With RPBE, we obtain for C solutes at the asymmetric Σ75 52.2° (3 -4 0)/(2 -11 10) interface in fcc Rh (lowest-lying configuration found, 5.54 solute atoms nm⁻²) (remark: not checked against measurements; the solute changed the boundary's structure; a lower structure may exist) a mean E_seg per solute from the lowest-energy site in bulk Rh, negative if bound of -0.56 eV.